DFT results

| compound | symmetry | case | method | remark | surface energy [J/m^2] | expt. |
|---|---|---|---|---|---|---|
| CaLaCuTe3 | P21/m | (010) facet, 8.6 Å thick layer | HSE06 | - | 0.53 | - |
| WMo | P4/nmm | (100) surface, 4.4 Å film | MACE-MPA-0 (machine-learned potential) | - | 2.81 | - |
| RaCrS2 | P4/nmm | (100) facet, 9.2 Å thick layer | optPBE-vdW | doubtful: it includes the strain energy of another functional's geometry | 0.73 | - |
| Ir4Rh | R-3m | (10-11) facet, 9.3 Å thick layer | PBEsol | - | 3.22 | - |
| MgO | P63mc | (11-20) facet, 4.9 Å thick layer | LDA | doubtful: it includes the strain energy of another functional's geometry | 1.58 | MgO (Fm-3m): mean surface energy = 1.04 J/m² (powder, smoke particles, heat of solution) |
| CaMg3 | P63/mmc | (10-11) facet, 15.7 Å thick layer | HSE06 | doubtful: it includes the strain energy of another functional's geometry | 0.66 | - |
| Nb4AuAlC2 | P-6m2 | (11-20) surface, 7.8 Å film | PET-OMat-S (machine-learned potential) | - | 2.26 | - |
| KCrS2 | P-3m1 | (11-20) facet, 3.6 Å thick layer | mBEEF | doubtful: it includes the strain energy of another functional's geometry | 0.44 | - |
| VZnGa2 | I-4m2 | (100) facet, 3.6 Å thick layer | PET-OMat-S (machine-learned potential) | - | 1.44 | - |
| Ta2MoCo | P4/mmm | (110) surface, 4.5 Å film | PBEsol | - | 2.60 | - |
| YPtPdIn | F-43m | (110) surface, 7.1 Å film | HSE06 | doubtful: it includes the strain energy of another functional's geometry | 1.08 | - |
| La3Bi2Se | P-3m1 | (10-10) facet, 3.9 Å thick layer | PBEsol | - | 1.17 | - |
| CsPbTlBr6 | P312 | (11-20) facet, 3.8 Å thick layer | SevenNet-0 (machine-learned potential) | - | 0.06 | - |
| Ca5Au4In | P4/mmm | (101) facet, 10.5 Å thick layer | PBEsol | - | 0.99 | - |
| Mg2CdSe3 | Cc | (010) facet, 19.0 Å thick layer | PET-OMAD-S+D3(BJ) (machine-learned potential) | - | 0.63 | - |
| Y2AsSb | P63/mmc | (11-20) facet, 8.3 Å thick layer | HSE06 | doubtful: it includes the strain energy of another functional's geometry | 1.09 | - |
| Nb2WTiO8 | Cmmm | (010) facet, 10.3 Å thick layer | HSE06 | doubtful: it includes the strain energy of another functional's geometry | 1.17 | - |
| Gd2B3C2 | Cmmm | (010) facet, 13.6 Å thick layer | PBEsol+SOC | - | 3.38 | - |
| Sc2ZnAl | P4/mmm | (110) facet, 7.0 Å thick layer | PBEsol | - | 1.49 | - |
| CoPd3 | P4/mmm | (110) facet, 3.8 Å thick layer | PBEsol | - | 2.04 | - |
| YZrAs | P4/nmm | (100) surface, 10.2 Å film | AM05 | doubtful: it includes the strain energy of another functional's geometry | 1.61 | - |
| Al3BNP3 | Cm | (010) surface, 3.5 Å film | PBEsol | - | 0.52 | - |
| WRh3 | Pmmn | (001) facet, 9.5 Å thick layer | PET-OMat-S (machine-learned potential) | - | 2.30 | - |
| TaW3Mo4 | Immm | (010) facet, 11.2 Å thick layer | PET-OMat-S (machine-learned potential) | - | 2.96 | - |